{"formula": "tetragonal SrAuSeF", "sg": "P4/nmm", "xc": "r2SCAN meta-GGA", "formation energy from the elements [eV per atom]": -2.11}
{"formula": "orthorhombic Zr4RhCu", "sg": "Cmmm", "xc": "PET-MAD-S 1.6 (machine-learned potential)", "formation energy from the elements [eV per atom]": -0.38}
{"formula": "monoclinic Co2NiCu2Al5", "sg": "Cm", "xc": "vdW-DF2", "remark": "doubtful: it includes the strain energy of another functional's geometry", "formation energy from the elements [eV per atom]": -0.37}
{"formula": "tetragonal Mg3LaZr2", "sg": "P4/mmm", "xc": "GGA-PBEsol", "formation energy from the elements [eV per atom]": 0.06}
{"formula": "cubic Sr2AuSb", "sg": "Fm-3m", "xc": "WC", "formation energy from the elements [eV per atom]": -0.94}
{"formula": "tetragonal Rb2NiBr5", "sg": "I4mm", "xc": "GGA-PBEsol", "formation energy from the elements [eV per atom]": -1.18}
{"formula": "monoclinic MgZnSi2P4O16", "sg": "C2/m", "xc": "GGA-PBEsol", "formation energy from the elements [eV per atom]": -2.33}
{"formula": "orthorhombic UMn2", "sg": "Cmcm", "xc": "PET-OMat-S (machine-learned potential)", "remark": "doubtful: it relaxed to a cell whose proportions differ from the given one's by over 8%", "formation energy from the elements [eV per atom]": -0.10}
{"formula": "tetragonal BaIn6Si2", "sg": "P4/mmm", "xc": "r²SCAN+SOC", "formation energy from the elements [eV per atom]": -0.10}
{"formula": "SrCaMgGa7", "sg": "P-4m2", "xc": "BEEF-vdW", "remark": "doubtful: it includes the strain energy of another functional's geometry", "formation energy from the elements [eV per atom]": -0.36}
{"formula": "AuAg", "sg": "P21/m", "xc": "HSE06 hybrid DFT", "formation energy from the elements [eV per atom]": -0.06, "measured": "Ag0.5Au0.5 (alloy, Fm-3m): formation enthalpy -0.95 kcal/mol (solid solution)"}
{"formula": "CaCuOSe", "sg": "P4/nmm", "xc": "PBEsol+D3(BJ)", "formation energy from the elements [eV per atom]": -1.16}
{"formula": "LaMn2In2B", "sg": "P4/mmm", "xc": "GGA-PBEsol", "formation energy from the elements [eV per atom]": -0.17}
{"formula": "rhombohedral Sb4Se3", "sg": "R-3m", "xc": "HSE06+D3(BJ)", "remark": "doubtful: it includes the strain energy of another functional's geometry", "formation energy from the elements [eV per atom]": -0.16}
{"formula": "C13H10N4O5", "sg": "C2", "xc": "DFT-LDA", "remark": "doubtful: it includes the strain energy of another functional's geometry", "formation energy from the elements [eV per atom]": -0.27}
{"formula": "cubic TiO", "sg": "F-43m", "xc": "HSE06 hybrid DFT", "remark": "doubtful: it includes the strain energy of another functional's geometry", "formation energy from the elements [eV per atom]": -2.19, "measured": "TiO (cubic, Fm-3m): formation enthalpy -519.7 kJ/mol (298 K)"}
{"formula": "cubic Hf4BN3", "sg": "Pm-3m", "xc": "DFT-LDA", "remark": "doubtful: it includes the strain energy of another functional's geometry", "formation energy from the elements [eV per atom]": -1.85}
{"formula": "cubic CrNiSn", "sg": "F-43m", "xc": "PET-OMat-S (machine-learned potential)", "remark": "not the ground state", "formation energy from the elements [eV per atom]": 0.12}
{"formula": "rhombohedral Ca4NiO6", "sg": "R-3c", "xc": "SCAN+rVV10", "formation energy from the elements [eV per atom]": -2.77}
{"formula": "rhombohedral MoFeCo4Al2", "sg": "R-3m", "xc": "AM05", "remark": "doubtful: it includes the strain energy of another functional's geometry", "formation energy from the elements [eV per atom]": -0.27}
{"formula": "trigonal VW3Se5Te3", "sg": "P3m1", "xc": "HSE06 hybrid DFT", "remark": "doubtful: it includes the strain energy of another functional's geometry", "formation energy from the elements [eV per atom]": -0.27}
{"formula": "orthorhombic RuTe5", "sg": "Cmmm", "xc": "GGA-PBEsol", "formation energy from the elements [eV per atom]": 0.03}
{"formula": "monoclinic Sc3Te2S2", "sg": "C2/m", "xc": "r2SCAN meta-GGA", "formation energy from the elements [eV per atom]": -1.81}
{"formula": "trigonal PbCd2Se2Te", "sg": "P3m1", "xc": "PET-OMAD-S (machine-learned potential)", "formation energy from the elements [eV per atom]": -0.41}